DFT results

| Compound | Space group | Theory | net spin moment [Bohr magnetons per atom] |
|---|---|---|---|
| Mg6ZnCrO8 | P4/mmm, #123 | r2SCAN+U | 0.25 |
| LaScNpO6 | P-31c, #163 | r²SCAN | 0.11 |